Relaxed structures from a DFT study of these cases:
- an O vacancy with added 2 H near the interface of Al2O3 on cation-terminated In0.5Ga0.5As(001)
- an O vacancy near the interface of Al2O3 on cation-terminated In0.5Ga0.5As(001)

They can include metastable forms and reference structures, such as a clean host or a free molecule. Learned potentials proposed many of the starting structures, and made any amorphous part.

A periodic cell (Al58As48Ga28H4In28O97), relaxed in r2SCAN:
263
Lattice="11.849 0 0 0 11.7451 0 0.4268 0.5867 31.418" pbc="T T T"
In 6.542 5.632 0.025
In 0.476 0.114 0.065
Ga 9.11 3.136 0.101
O 7.898 10.603 0.129
Ga 2.676 3.315 0.243
In 11.445 6.614 0.276
In 6.153 0.071 0.453
Ga 2.929 9.18 0.866
Ga 8.995 9.285 0.853
As 4.399 4.75 1.521
As 7.666 1.82 1.663
As 10.275 4.719 1.663
As 7.554 7.478 1.749
As 1.698 1.676 1.83
As 1.566 7.478 1.835
As 10.567 10.789 1.893
As 4.446 10.643 2.009
In 0.073 3.235 3.126
In 5.946 3.284 3.085
Ga 9.043 0.381 3.232
Ga 3.128 6.097 3.196
Ga 8.907 6.089 3.248
In 6.026 8.979 3.289
In 0.107 9.128 3.326
Ga 3.031 0.364 3.399
As 1.713 4.652 4.641
As 7.66 10.558 4.634
As 4.485 1.815 4.725
As 10.333 1.859 4.719
As 7.545 4.648 4.7
As 4.359 7.611 4.737
As 10.32 7.587 4.683
As 1.711 10.566 4.799
In 6.062 0.266 6.143
In 0.122 6.146 6.128
Ga 8.987 9.096 6.14
In 11.916 0.333 6.169
Ga 3.064 3.237 6.166
Ga 8.949 3.251 6.192
In 6.004 6.16 6.179
Ga 3.056 9.102 6.236
As 1.695 1.778 7.638
As 4.409 4.696 7.648
As 10.349 4.709 7.629
As 7.61 7.656 7.625
As 10.335 10.571 7.62
As 7.618 1.752 7.651
As 1.677 7.623 7.651
As 4.444 10.581 7.65
Ga 3.057 0.304 9.099
Ga 8.989 0.287 9.106
In 6.019 3.233 9.11
In 11.933 3.231 9.116
Ga 3.051 6.162 9.1
Ga 8.995 6.195 9.08
In 6.022 9.11 9.13
In 11.924 9.111 9.103
As 7.632 4.732 10.549
As 10.354 1.741 10.59
As 4.415 1.772 10.573
As 1.669 4.735 10.57
As 4.428 7.603 10.572
As 10.347 7.635 10.586
As 1.671 10.587 10.564
As 7.629 10.578 10.587
In 6.061 0.348 12.039
Ga 3.035 3.26 11.998
Ga 9.002 3.272 12.009
Ga 3.027 9.075 11.977
Ga 8.979 9.094 12.049
In 11.933 0.274 12.103
In 6.058 6.18 12.073
In 11.95 6.19 12.089
As 4.429 10.531 13.365
As 1.667 1.851 13.485
As 7.629 1.878 13.499
As 4.421 4.694 13.483
As 10.362 4.694 13.54
As 7.667 7.621 13.574
As 1.691 7.678 13.558
As 10.311 10.523 13.553
Ga 3.082 0.286 14.735
Ga 8.976 0.376 14.919
Ga 3.073 6.149 14.942
In 6.022 9.164 14.91
In 5.968 3.258 15.026
In 11.957 3.293 15.086
Ga 9.017 6.104 15.07
In 11.818 8.983 15.096
As 1.611 10.741 16.185
As 4.499 1.508 16.31
As 7.474 10.79 16.347
As 4.507 7.62 16.4
As 10.371 1.713 16.476
As 1.792 4.748 16.502
As 7.627 4.627 16.56
As 10.33 7.447 16.706
Ga 2.879 9.1 17.402
Ga 9.311 9.638 17.415
H 10.622 10.542 17.5
Ga 3.061 2.914 17.625
In 6.441 6.573 17.83
In 0.351 0.489 17.985
Ga 8.877 2.893 18.015
O 1.52 8.025 18.146
In 6.082 0.464 18.251
In 0.46 6.215 18.291
H 7.187 8.137 18.505
O 1.622 2.114 18.57
O 7.88 1.519 18.914
O 4.352 3.328 18.932
H 9.623 3.773 19.053
O 2.795 10.05 19.089
O 8.704 10.081 19.19
O 3.414 6.035 19.498
O 4.368 0.7 19.595
Al 1.361 8.996 19.592
O 0.752 4.628 19.744
O 5.697 10.202 19.664
Al 4.613 4.84 19.765
O 6.105 5.84 19.788
Al 7.203 9.335 19.805
O 11.512 9.329 19.869
O 11.682 11.758 19.951
Al 1.174 2.956 20.05
Al 10.217 10.634 20.139
Al 4.038 10.79 20.136
O 11.81 6.957 20.473
Al 4.399 2.251 20.568
Al 8.044 1.474 20.737
O 11.493 2.502 20.81
O 6.305 2.199 20.888
O 2.291 8.323 20.944
Al 3.132 6.817 20.983
O 9.601 0.485 21.103
O 2.627 2.934 21.074
Al 0.495 5.507 21.234
O 7.243 8.188 21.172
O 4.791 4.029 21.359
Al 6.226 6.702 21.367
Al 11.038 8.335 21.356
O 8.597 3.092 21.498
O 9.628 9.557 21.451
Al 11.461 0.842 21.618
O 3.217 10.62 21.799
Al 10.327 3.281 21.935
Al 6.741 3.681 21.903
O 7.369 11.905 21.896
O 2.16 5.661 21.977
O 4.582 6.936 21.985
O 4.333 1.2 22.163
O 10.996 4.903 22.224
O 1.281 0.925 22.38
Al 3.1 4.079 22.425
O 6.963 5.429 22.357
O 9.922 7.381 22.472
Al 8.531 8.548 22.505
O 0.371 9.036 22.541
Al 2.187 9.245 22.47
Al 6.015 1.076 22.597
Al 9.014 11.473 22.795
Al 2.903 12.108 22.816
O 10.898 11.439 23.022
O 11.04 2.317 23.245
O 6.551 2.684 23.349
Al 10.316 6.014 23.483
O 1.634 3.745 23.598
O 2.912 8.098 23.636
O 4.19 4.747 23.686
O 8.567 9.958 23.679
Al 1.069 2.057 23.786
Al 3.831 6.555 23.799
O 7.621 7.679 23.822
Al 11.837 10.223 23.822
O 8.864 1.153 23.935
Al 7.314 5.975 24.041
O 1.822 10.333 24.071
O 8.985 5.164 24.235
O 2.827 1.289 24.353
O 11.782 6.351 24.439
O 6.199 12.19 24.363
Al 7.36 1.763 24.592
Al 1.212 5.098 24.727
O 5.3 6.795 24.74
Al 10.339 1.664 24.89
Al 8.189 8.93 25.102
Al 2.426 8.977 25.1
O 12.118 1.436 25.227
Al 5.064 4.658 25.24
O 6.829 4.778 25.246
O 2.659 5.93 25.249
O 11.041 9.547 25.236
O 6.37 9.531 25.391
O 9.487 7.554 25.553
Al 8.563 4.127 25.71
Al 11.425 7.761 25.703
O 10.263 3.344 25.779
Al 6.098 11.215 25.846
Al 3.719 1.461 25.879
Al 5.413 8.146 25.899
O 4.651 3.026 25.961
O 7.855 2.506 26.059
O 1.266 8.306 26.212
O 3.749 8.748 26.223
O 1.06 4.292 26.307
O 9.77 12.231 26.264
O 4.594 11.797 26.531
O 8.607 9.69 26.697
Al 10.303 10.496 26.698
Al 0.764 1.037 26.837
O 4.556 5.354 26.91
Al 2.644 5.096 27.021
O 2.418 1.482 27.119
Al 11.442 3.654 27.088
Al 9.394 6.641 27.058
O 11.159 6.559 27.051
O 6.589 7.462 27.086
O 12.118 11.164 27.063
O 6.968 12.038 27.199
O 8.747 5.028 27.255
Al 8.481 1.263 27.361
Al 2.619 8.087 27.602
Al 4.882 3.654 27.734
O 11.572 2.056 27.867
O 1.937 6.442 27.982
Al 7.643 8.827 28.037
Al 5.618 6.323 28.135
O 3.128 3.8 28.208
O 10.835 9.442 28.212
O 4.182 7.551 28.416
O 6.066 9.703 28.44
Al 5.436 12.091 28.351
O 4.937 2.08 28.463
O 8.819 2.651 28.535
O 6.291 4.604 28.478
Al 12.126 6.197 28.45
O 8.878 7.453 28.469
Al 12.225 10.406 28.623
Al 8.035 4.207 28.723
O 11.768 4.485 28.684
O 1.973 9.514 28.694
Al 3.103 1.944 28.754
O 9.256 12.035 28.811
O 3.73 11.89 29.14
Al 10.575 1.402 29.226
Al 5.206 8.559 29.436
Al 10.004 8.466 29.463
O 8.446 9.491 29.524
O 6.203 7.109 29.75
O 11.446 7.175 29.682
O 11.764 11.764 29.723
Al 3.037 10.467 29.766
Al 8.093 11.152 29.788
O 6.537 12.02 29.829
O 1.74 2.124 29.915
Al 0.656 3.529 30.019
O 8.344 4.744 30.435
O 10.907 2.671 30.568
O 4.193 9.377 30.591
H 4.146 3.26 30.691
O 1.503 4.649 31.064
O 10.474 8.816 31.18
O 2.152 10.78 31.251

A periodic cell (Al58As48Ga28H4In28O97, charge +1, net moment 1 μB), relaxed in r2SCAN:
263
Lattice="11.849 0 0 0 11.7451 0 0.4268 0.5867 31.418" pbc="T T T"
In 6.548 5.631 0.035
In 0.486 0.101 0.106
Ga 9.089 3.117 0.085
O 7.913 10.627 0.131
Ga 2.682 3.304 0.237
In 11.449 6.613 0.305
In 6.152 0.075 0.449
Ga 2.934 9.179 0.891
Ga 8.996 9.29 0.854
As 4.404 4.74 1.508
As 10.271 4.697 1.648
As 7.667 1.814 1.665
As 7.563 7.477 1.748
As 1.716 1.676 1.836
As 1.576 7.47 1.846
As 10.572 10.78 1.905
As 4.46 10.64 2.015
In 0.077 3.229 3.12
In 5.951 3.28 3.081
Ga 9.05 0.379 3.236
Ga 3.14 6.083 3.194
Ga 8.917 6.075 3.238
In 6.038 8.973 3.291
In 0.116 9.119 3.334
Ga 3.047 0.357 3.403
As 1.728 4.636 4.632
As 7.677 10.546 4.63
As 4.503 1.806 4.722
As 10.35 1.848 4.717
As 7.559 4.636 4.691
As 4.375 7.595 4.732
As 10.335 7.565 4.674
As 1.728 10.555 4.796
In 6.081 0.257 6.136
In 0.143 6.13 6.116
Ga 9.005 9.075 6.125
In 0.084 0.32 6.164
Ga 3.081 3.224 6.157
Ga 8.967 3.241 6.182
In 6.025 6.148 6.17
Ga 3.072 9.087 6.228
As 7.644 1.739 7.639
As 1.719 1.761 7.629
As 4.433 4.679 7.633
As 10.375 4.692 7.618
As 1.699 7.602 7.642
As 7.639 7.635 7.616
As 10.355 10.545 7.603
As 4.466 10.565 7.637
Ga 3.084 0.288 9.083
Ga 9.009 0.259 9.08
In 6.05 3.225 9.092
In 11.957 3.211 9.101
Ga 3.083 6.143 9.082
Ga 9.027 6.174 9.069
In 6.05 9.093 9.104
In 11.94 9.083 9.085
As 1.704 4.71 10.55
As 7.669 4.713 10.541
As 4.472 7.578 10.549
As 1.698 10.556 10.534
As 10.384 1.699 10.561
As 4.462 1.75 10.552
As 10.368 7.616 10.588
As 7.645 10.564 10.57
Ga 3.07 9.055 11.93
In 6.089 0.327 12.039
Ga 3.091 3.244 11.96
Ga 9.026 3.212 11.969
Ga 8.984 9.082 12.026
In 11.96 0.232 12.072
In 6.117 6.182 12.059
In 11.991 6.166 12.064
As 1.747 1.784 13.422
As 4.494 4.671 13.448
As 4.439 10.511 13.355
As 7.677 1.829 13.508
As 10.404 4.622 13.472
As 1.752 7.666 13.514
As 10.314 10.505 13.539
As 7.668 7.67 13.598
Ga 3.107 11.987 14.763
Ga 9.025 6.045 14.93
Ga 3.187 6.177 14.882
Ga 9.021 0.337 14.962
In 5.973 3.178 15.008
In 12.013 3.179 14.972
In 11.879 8.998 15.006
In 5.999 9.214 14.976
As 1.581 10.737 16.241
As 1.961 4.59 16.303
As 4.541 1.438 16.362
As 7.621 4.674 16.434
As 7.323 10.994 16.418
As 10.487 1.654 16.458
As 10.626 7.168 16.466
As 4.469 7.67 16.474
H 9.829 8.401 17.347
Ga 2.762 9.092 17.535
Ga 3.12 2.867 17.622
In 6.519 6.645 17.748
Ga 9.096 3.166 17.767
Ga 8.536 9.517 17.815
In 0.682 5.99 18.003
In 0.46 0.533 18.109
O 1.473 7.901 18.236
H 7.603 8.094 18.163
In 6.046 0.643 18.531
O 1.614 2.248 18.632
O 8.079 1.906 18.699
H 9.943 4.071 18.723
O 4.391 3.344 18.902
O 2.545 10.048 19.164
O 8.424 10.458 19.456
O 4.033 0.803 19.583
O 3.479 5.924 19.592
Al 4.813 4.846 19.722
Al 1.106 8.739 19.734
O 0.742 4.812 19.779
O 6.168 6.051 19.753
O 5.519 10.391 19.837
O 11.3 9.449 19.862
O 11.531 11.912 20.018
Al 1.207 3.134 20.089
Al 3.799 10.874 20.132
Al 10.097 10.797 20.209
Al 8.252 1.771 20.433
O 6.501 1.449 20.637
Al 4.376 2.285 20.568
O 11.907 7.264 20.591
Al 7.049 10.096 20.65
O 11.513 2.659 20.829
Al 3.164 6.832 20.99
O 2.348 8.351 20.994
O 2.721 3.155 21.123
O 5.366 3.817 21.075
O 9.436 0.642 21.184
Al 0.45 5.734 21.241
O 8.617 3.325 21.334
O 7.178 8.408 21.325
Al 6.248 6.868 21.353
Al 10.935 8.521 21.446
O 9.548 9.771 21.608
Al 11.419 0.994 21.691
O 3.118 10.72 21.842
Al 10.349 3.446 21.933
Al 6.918 3.853 21.939
O 2.1 5.768 22.041
O 4.596 6.965 22.003
O 7.228 11.182 22.048
O 4.4 1.253 22.134
O 10.966 5.076 22.224
Al 6.112 0.849 22.407
O 1.283 1.083 22.353
O 6.992 5.587 22.364
O 9.859 7.493 22.496
O 0.352 9.162 22.548
Al 2.174 9.303 22.504
Al 2.831 4.176 22.577
Al 8.466 8.619 22.657
Al 2.919 0.506 22.775
Al 9.035 11.351 22.829
O 10.922 11.513 23.035
O 6.709 2.531 23.058
O 10.957 2.368 23.215
O 4.179 4.746 23.547
Al 10.254 6.138 23.544
O 1.463 3.811 23.664
O 2.911 8.148 23.671
Al 1.031 2.085 23.834
Al 3.815 6.596 23.752
O 8.825 1.069 23.89
O 7.586 7.718 23.946
O 8.691 9.931 23.885
Al 11.842 10.298 23.889
Al 7.235 6.03 24.091
O 8.94 5.205 24.238
O 1.8 10.361 24.155
O 2.787 1.397 24.325
O 6.154 12.19 24.295
Al 7.326 1.737 24.486
O 11.743 6.438 24.476
O 5.277 6.759 24.739
Al 1.122 5.176 24.806
Al 10.264 1.646 24.882
Al 2.42 9.006 25.148
O 12.053 1.414 25.214
Al 4.976 4.705 25.21
O 6.755 4.71 25.157
O 2.672 5.879 25.212
Al 8.181 8.926 25.233
O 11.055 9.579 25.29
O 6.352 9.543 25.424
O 9.494 7.563 25.6
Al 8.521 4.119 25.69
O 10.233 3.348 25.773
Al 11.413 7.814 25.782
Al 6.06 11.24 25.8
Al 3.688 1.49 25.866
O 7.835 2.48 25.947
O 4.583 3.07 25.922
Al 5.408 8.144 25.909
O 1.014 4.318 26.346
O 1.272 8.3 26.257
O 3.748 8.721 26.255
O 9.732 12.227 26.257
O 4.551 11.811 26.473
Al 10.279 10.51 26.746
Al 0.728 1.039 26.834
O 8.598 9.683 26.798
O 4.523 5.373 26.909
Al 2.627 5.082 27.046
O 2.381 1.494 27.097
Al 11.39 3.652 27.114
O 11.152 6.549 27.086
Al 9.387 6.629 27.095
O 6.581 7.447 27.084
O 12.09 11.175 27.103
O 8.679 5.037 27.227
O 6.93 12.04 27.168
Al 8.438 1.27 27.34
Al 2.62 8.075 27.641
Al 4.857 3.664 27.715
O 11.531 2.045 27.866
O 1.929 6.429 27.996
Al 7.633 8.805 28.112
O 3.109 3.789 28.209
Al 5.592 6.331 28.154
O 10.845 9.412 28.224
Al 5.436 12.094 28.343
O 4.916 2.075 28.408
O 8.67 2.66 28.47
O 6.237 4.619 28.484
Al 12.12 6.178 28.485
O 8.873 7.433 28.513
O 4.172 7.54 28.462
O 6.067 9.686 28.476
Al 12.236 10.375 28.64
Al 3.085 1.933 28.742
Al 7.972 4.219 28.718
O 11.731 4.47 28.709
O 1.985 9.507 28.715
O 9.259 12.044 28.8
O 3.728 11.886 29.119
Al 10.633 1.317 29.253
Al 10.014 8.453 29.493
Al 5.203 8.553 29.474
O 8.462 9.489 29.569
O 11.453 7.168 29.708
O 6.224 7.118 29.751
Al 3.048 10.471 29.784
Al 8.101 11.158 29.795
O 11.779 11.715 29.755
O 6.541 12.026 29.816
O 1.712 2.096 29.895
Al 0.636 3.504 30.032
O 8.325 4.738 30.424
O 10.883 2.633 30.552
O 4.196 9.382 30.616
H 4.131 3.23 30.671
O 1.503 4.624 31.056
O 10.494 8.821 31.199
O 2.169 10.787 31.268

A periodic cell (Al58As48Ga28H4In28O97, charge +1, net moment 1 μB), relaxed in r2SCAN:
263
Lattice="11.849 0 0 0 11.7451 0 0.4268 0.5867 31.418" pbc="T T T"
In 6.549 5.627 0.034
In 0.514 0.072 0.131
Ga 9.09 3.1 0.082
O 7.924 10.609 0.124
Ga 2.693 3.298 0.252
In 11.442 6.612 0.315
In 6.161 0.061 0.439
Ga 2.959 9.164 0.9
Ga 9.003 9.28 0.863
As 4.398 4.754 1.514
As 7.659 1.814 1.663
As 10.262 4.697 1.651
As 7.554 7.483 1.754
As 1.713 1.685 1.852
As 1.569 7.48 1.857
As 10.568 10.784 1.912
As 4.463 10.654 2.02
In 0.074 3.246 3.133
In 5.947 3.294 3.085
Ga 9.047 0.395 3.242
Ga 3.131 6.1 3.208
Ga 8.91 6.091 3.247
In 6.039 8.993 3.305
Ga 3.048 0.375 3.416
In 0.115 9.134 3.351
As 7.665 10.581 4.646
As 4.49 1.84 4.736
As 10.334 1.878 4.725
As 1.711 4.667 4.651
As 7.541 4.666 4.698
As 4.36 7.628 4.739
As 10.315 7.6 4.689
As 1.715 10.589 4.808
In 0.125 6.173 6.134
In 6.072 0.3 6.154
In 11.923 0.363 6.178
Ga 3.07 3.265 6.177
Ga 8.953 3.283 6.191
In 6.009 6.187 6.181
Ga 3.06 9.129 6.24
Ga 8.992 9.123 6.15
As 1.696 1.816 7.647
As 10.343 4.749 7.633
As 7.605 7.691 7.631
As 4.441 10.622 7.648
As 10.336 10.61 7.627
As 7.622 1.8 7.654
As 4.412 4.735 7.656
As 1.674 7.661 7.653
Ga 8.992 0.341 9.104
Ga 3.064 0.35 9.104
In 6.036 3.291 9.118
In 11.937 3.283 9.114
Ga 3.055 6.211 9.1
Ga 8.996 6.242 9.087
In 6.015 9.154 9.125
In 11.929 9.154 9.108
As 4.433 1.826 10.57
As 10.349 1.811 10.592
As 1.669 4.794 10.567
As 7.626 4.806 10.575
As 4.412 7.666 10.579
As 10.343 7.689 10.594
As 1.673 10.637 10.568
As 7.619 10.636 10.569
In 6.065 0.396 12.04
Ga 3.062 3.335 11.973
Ga 9.013 3.352 12.019
Ga 3.017 9.135 11.997
Ga 8.959 9.164 12.027
In 11.932 0.339 12.083
In 6.054 6.278 12.089
In 11.961 6.255 12.09
As 1.702 1.906 13.437
As 4.44 10.581 13.386
As 7.65 1.925 13.489
As 4.398 4.798 13.482
As 10.283 10.604 13.525
As 10.37 4.786 13.561
As 1.661 7.761 13.594
As 7.63 7.77 13.591
Ga 3.063 0.326 14.714
Ga 9.008 0.453 14.932
In 5.971 3.33 14.947
In 12.013 3.336 15.018
Ga 8.969 6.236 15.026
Ga 3.092 6.274 14.982
In 6.004 9.284 15.028
In 11.755 9.096 15.086
As 4.466 1.628 16.248
As 1.577 10.802 16.201
As 10.492 1.743 16.442
As 7.595 4.753 16.442
As 7.436 11.026 16.445
As 1.762 4.836 16.485
As 4.536 7.683 16.512
As 10.244 7.62 16.757
Ga 2.812 9.12 17.399
Ga 3.065 3.04 17.585
Ga 9.091 3.269 17.714
Ga 8.912 9.56 17.672
In 6.733 6.821 17.879
In 0.476 0.598 18.042
In 0.319 6.23 18.241
O 1.513 7.964 18.173
In 6.033 0.996 18.335
H 9.888 10.629 18.526
O 1.673 2.242 18.616
H 6.779 9.678 18.648
O 8.028 2.025 18.652
H 9.938 4.152 18.703
O 4.441 3.272 18.86
O 2.601 10.107 19.068
O 7.601 9.617 19.162
O 4.147 0.73 19.546
O 3.519 5.819 19.588
Al 1.366 8.927 19.618
Al 4.87 4.769 19.693
O 0.766 4.733 19.778
O 6.217 5.952 19.786
O 11.604 9.43 19.994
O 11.764 11.923 20.031
Al 1.229 3.085 20.079
O 5.239 9.973 20.187
Al 3.774 10.849 20.17
Al 10.411 10.753 20.184
Al 8.27 1.698 20.36
O 11.678 7.007 20.419
O 6.543 1.357 20.609
Al 4.368 2.208 20.57
O 11.534 2.61 20.838
Al 6.811 9.813 20.802
O 9.425 0.468 20.973
Al 3.144 6.73 20.96
O 2.301 8.247 20.955
O 2.745 3.08 21.121
O 5.385 3.713 21.058
Al 0.406 5.612 21.24
O 8.643 3.209 21.333
Al 10.974 8.365 21.35
O 9.495 9.582 21.285
Al 6.205 6.698 21.405
O 7.127 8.2 21.474
Al 11.537 0.958 21.685
O 2.96 10.664 21.812
Al 6.934 3.733 21.927
Al 10.355 3.352 21.954
O 2.059 5.696 22.027
O 4.55 6.838 22.013
O 7.23 11.052 22.002
O 4.401 1.112 22.111
O 10.973 4.962 22.288
Al 6.126 0.738 22.358
O 1.327 1.068 22.398
O 6.978 5.446 22.414
O 9.904 7.383 22.479
Al 2.126 9.195 22.486
Al 2.825 4.118 22.569
Al 8.505 8.45 22.606
O 0.321 8.924 22.592
Al 9.04 11.238 22.675
O 10.95 11.334 22.8
Al 2.916 12.15 22.813
O 6.727 2.405 23.032
O 10.961 2.246 23.21
O 4.169 4.665 23.558
Al 10.268 6.061 23.576
O 1.476 3.744 23.68
O 2.92 8.087 23.653
O 8.797 9.802 23.746
O 8.882 0.909 23.813
Al 3.813 6.527 23.754
Al 11.803 10.167 23.822
Al 1.077 2.024 23.883
O 7.648 7.614 23.977
Al 7.245 5.939 24.12
O 1.759 10.284 24.116
O 8.949 5.126 24.26
O 6.188 12.076 24.267
O 2.816 1.315 24.358
Al 7.389 1.595 24.423
O 11.761 6.369 24.496
O 5.296 6.691 24.719
Al 1.139 5.116 24.813
Al 10.258 1.59 24.892
Al 2.425 8.953 25.125
O 12.052 1.327 25.214
Al 4.981 4.638 25.216
O 6.76 4.635 25.201
O 2.68 5.837 25.209
Al 8.246 8.873 25.173
O 11.062 9.538 25.284
O 6.397 9.484 25.378
O 9.546 7.508 25.591
Al 8.538 4.047 25.701
O 10.27 3.299 25.78
Al 11.436 7.757 25.782
Al 6.082 11.171 25.797
Al 3.712 1.434 25.894
O 7.92 2.374 25.852
O 4.586 3.018 25.942
Al 5.436 8.094 25.869
O 3.769 8.671 26.222
O 1.288 8.261 26.255
O 9.743 12.17 26.255
O 1.043 4.258 26.354
O 4.577 11.749 26.477
O 8.619 9.64 26.747
Al 10.306 10.46 26.736
Al 0.739 0.984 26.839
O 4.52 5.331 26.909
O 2.39 1.443 27.108
Al 11.415 3.608 27.126
Al 2.638 5.037 27.058
O 11.172 6.502 27.1
Al 9.408 6.583 27.091
O 6.578 7.41 27.076
O 12.104 11.123 27.114
O 8.689 4.997 27.225
O 6.95 11.988 27.158
Al 8.449 1.223 27.334
Al 2.636 8.035 27.629
Al 4.862 3.625 27.732
O 11.544 1.995 27.872
O 1.94 6.391 27.998
Al 7.634 8.781 28.072
O 3.117 3.746 28.227
Al 5.587 6.307 28.151
O 10.851 9.371 28.22
Al 5.449 12.037 28.336
O 4.925 2.025 28.405
O 8.57 2.632 28.423
O 6.059 9.667 28.436
O 6.221 4.602 28.501
Al 12.135 6.142 28.505
O 8.874 7.407 28.492
O 4.177 7.513 28.462
Al 0.401 10.318 28.647
Al 7.953 4.202 28.718
O 11.75 4.429 28.716
O 2 9.459 28.718
Al 3.095 1.887 28.754
O 9.283 12.04 28.814
O 3.736 11.843 29.119
Al 10.692 1.249 29.275
Al 10.004 8.424 29.485
Al 5.214 8.537 29.46
O 8.458 9.473 29.53
O 6.237 7.106 29.742
O 11.452 7.139 29.716
Al 3.055 10.432 29.789
Al 8.118 11.141 29.791
O 11.813 11.653 29.773
O 6.549 11.985 29.811
O 1.719 2.055 29.907
Al 0.649 3.47 30.045
O 8.33 4.721 30.418
O 10.888 2.598 30.548
O 4.218 9.357 30.62
H 4.141 3.209 30.693
O 1.512 4.601 31.056
O 10.481 8.807 31.19
O 2.186 10.759 31.275
